Calculated properties

rutile-type NiF2, (001) in-plane biaxial strain of +2.4% by DFT (PBEsol) → magnetic moment 0.00 μ_B/atom
Ta2CrC3 [C2/m], lattice fixed to that of Ta2WC3 by DFT (PBE) → magnetic moment 0.35 μ_B/atom